First-principles data

Formula; Method; Remark; Gravimetric density [g/cm³]; Young's modulus [GPa]; Average number of nearest neighbors per cation; Average nearest-neighbor bond length [Å]; E_form [eV/atom]
amorphous La–Pb–Hf–Bi–O (20.1 at.% La, 7.6 at.% Pb, 6.8 at.% Hf, 5.6 at.% Bi and 59.8 at.% O); r2SCAN+rVV10; a learned potential made the glass; 7.487; 67.8; 5.70; 2.360; -2.99
amorphous Si–B–La–Y–O–N (20.3 at.% Si, 11.4 at.% B, 6.9 at.% La, 2 at.% Y, 35.6 at.% O and 23.7 at.% N); r2SCAN+rVV10; a learned potential made the glass; 3.453; 90.7; 4.24; 1.913; -2.26